{"compound": "an isolated pair of neutral Cl and Cs atoms", "system": "lowest electronic state found, spin-unrestricted", "method": "scalar-relativistic ωB97M-V", "remark": "unlike r2SCAN's", "net number of unpaired spins (1.3 Å apart)": 0.00}
{"compound": "C11b WSi2 with Cu substituted on W sites at the (103)[010] symmetric tilt grain boundary", "system": "1 solute atom per 1.00 nm²", "method": "r2SCAN", "remark": "not checked against measurements", "segregation energy from a substitutional site in bulk WSi2 (negative if bound) (most stable site) [eV]": -0.88}
{"compound": "P_S point defect in unsupported puckered 2D GeS", "method": "rev-vdW-DF2", "remark": "a lower bound, as the guest's own compounds aren't counted; not checked against measurements", "formation energy when neutral (Ge-rich, with P from black P) [eV]": 1.22, "formation energy when neutral (S-rich, with P from black P) [eV]": 1.68}
{"compound": "cubic CaCu4In", "space_group": "F-43m", "system": "after r2SCAN structural relaxation", "method": "HSE06 + Boltzmann transport with a constant mean free path", "remark": "not checked against measurements", "transverse orbital magnetoresistance Δρ/ρ (averaged over three axes, with field times mean free path at 100 T nm) [%]": 1.0, "transverse orbital magnetoresistance Δρ/ρ (averaged over three axes, with field times mean free path at 1000 T nm) [%]": 35, "longitudinal orbital magnetoresistance Δρ/ρ (averaged over three axes, with field times mean free path at 100 T nm) [%]": 0.66, "longitudinal orbital magnetoresistance Δρ/ρ (averaged over three axes, with field times mean free path at 1000 T nm) [%]": 18}
{"compound": "4H-SiC", "space_group": "P63mc", "system": "B on C's site next to interstitial C, 4H polytype, charge -1, Cs symmetry, local vibrational mode: the 3rd highest of 3 found about its light atoms, in a phonon gap", "method": "r2SCAN", "remark": "its lab check passed, but had no case like this", "harmonic wavenumber [cm-1]": 650, "harmonic wavenumber (¹³C in place of ¹²C at the defect's C) [cm-1]": 643}
{"compound": "melt-quenched amorphous InGaZnO4 (quench rate 3 K/ps)", "system": "96 O atoms, melt-quench model no. 8, without defects", "method": "LAK on r2SCAN geometries", "remark": "such values missed their lab check; a learned potential made the glass", "mean size of the quadrupole coupling C_Q of ¹⁷O (over all) [MHz]": 3.12, "mean size of the quadrupole coupling C_Q of ¹⁷O (over the 37 bonded to 3 metals) [MHz]": 4.22, "mean size of the quadrupole coupling C_Q of ¹⁷O (over the 58 bonded to 4 metals) [MHz]": 2.41}
{"compound": "the aqueous cleavage of the Si-O bond of Si(C3H7)(OH)2-OSiH3 (a cluster model of a low-k film or a silane's monolayer) by acid hydrolysis with H3O⁺", "system": "3 further explicit waters, etchant at 1 mol/L, associative path", "method": "PBE0-D3(BJ)/SMD//B3LYP-D4", "remark": "this method missed its lab check; probably too high, as the hydronium must stay beside the bond", "Gibbs energy barrier at 25 °C (largest rise from the reactants or any minimum reached first) [kJ/mol]": 90.7, "log10 of the Eyring rate per bond in s⁻¹ (25 °C, 1 mol/L of etchant)": -3.1}
{"compound": "SiH2(NHtBu)2 adsorbed on Ge(100)-(2×1), with one H on each dimer atom", "system": "coverage 0.39 per nm², intact", "method": "r2SCAN+rVV10", "deformation energy of the surface [eV]": 0.01, "deformation energy of the adsorbate [eV]": 0.01, "interaction energy of the deformed adsorbate and surface [eV]": -0.56, "nonlocal dispersion term of the adsorption energy [eV]": -0.43}
{"compound": "B1 magnesia", "system": "As interstitial, using elemental reference phases for the atomic chemical potentials", "method": "r2SCAN with HSE06 band edges", "remark": "a lower state may be missing; an unsure finite-size correction; not checked against measurements", "formation energy with Fermi level in mid gap [eV]": 11.22, "most stable charge with Fermi level in mid gap [e]": 3}
{"compound": "the a fault with a vector of about [0.44 -0.38 0.5], which began as the Al-rich antiphase boundary on (2 1 0) with displacement vector 1/2[1 -1 1] in CsCl-type RhAl", "method": "RPBE", "remark": "not checked against measurements; it slid to another displacement vector as it relaxed", "antiphase boundary energy (at the chemical potential of elemental Al) [J/m²]": 0.591}
{"compound": "cyclo[C(CHC)CH(O)CHCCHCH]* + O* → cyclo[C(CHC)CH(O)CHCCCH]* + OH* on Ru(10-11)", "method": "rev-vdW-DF2", "remark": "this method missed its lab check", "activation barrier from the separately adsorbed reactants [eV]": 1.95}
{"compound": "the gas-phase dissociative electron attachment e⁻ + GaMe2(GeH3) → GaMe2⁻ + GeH3", "method": "CCSD(T)//ωB97X-D3(BJ)", "remark": "not checked against measurements", "thermochemical threshold energy at 0 K [eV]": 1.89}